compound & symmetry & theory & powder d [pm/V] & largest d with pump and harmonic polarised alike [pm/V] & Miller ratio [pm/V] \\
\hline
Ca1 O8 V2 Zr1 & I-4m2 & r2SCAN & 2.99 & 4.09 & 0.077 \\
AgAuAl2O4 & P-6m2 & r2SCAN & 1.52 & 2.20 & 0.009 \\
tetragonal perovskite KNbO3 & - & r2SCAN & 11.7 & 15.6 & 0.173 \\
MgBeO2 & Pna21 & r2SCAN & 0.45 & 0.98 & 0.068 \\